First-principles data

We ran MGGAC on HgZn3S2Se2 [Amm2] and found that its conduction-band effective mass is 0.17 m_0. When BAl3P3As [Pmm2, no. 25] is calculated with r²SCAN, the conduction-band effective mass is 0.39 m_0. When NbOIBr2 [C2] is calculated with optB88-vdW, the conduction-band effective mass is 3.71 m_0. When Ca2PtO4 [Pbam, no. 55] is calculated with r²SCAN, the conduction-band effective mass is 1.02 m_0. When Mg2BeP2 [P3m1, no. 156] is calculated with GGA-PBEsol (remark: doubtful: this method may have relaxed the cell to another structure than the given one), the conduction-band effective mass is 0.43 m_0. We ran optPBE-vdW on Ba2AlNbO6 [Fm-3m, no. 225] (remark: doubtful) and found that its conduction-band effective mass is 1.12 m_0. We ran SCAN on WMoS2Se2 [P-6m2, no. 187] and found that its conduction-band effective mass is 0.40 m_0. When K2SBr6 [Fm-3m, no. 225] is calculated with HLE17, the conduction-band effective mass is 0.53 m_0. We ran mTASK on BAl2P2As [I-4m2, no. 119] (remark: doubtful) and found that its conduction-band effective mass is 0.34 m_0. When SnCO2Cl [C2/m, no. 12] is calculated with GGA-PBEsol (remark: doubtful), the conduction-band effective mass is 3.48 m_0. When Zr2TiS3H3Cl3 [Cm, no. 8] is calculated with r²SCAN+D3(BJ)-ATM, the conduction-band effective mass is 1.71 m_0. When ZrMo2Se8 [P-3m1] is calculated with MS1, the conduction-band effective mass is 0.70 m_0. We ran r²SCAN on CaAl2B2O7 [R32] and found that its conduction-band effective mass is 0.54 m_0. When In2Ga3Sb2As3 [Imm2, no. 44] is calculated with HSE (remark: doubtful: the gap is so narrow that the bands may be inverted), the conduction-band effective mass is 0.03 m_0. We ran SCAN+rVV10 on YTeI [Pmmn] (remark: doubtful) and found that its conduction-band effective mass is 0.81 m_0. When NaSrP [F-43m, no. 216] is calculated with GGA-PBEsol, the conduction-band effective mass is 0.21 m_0.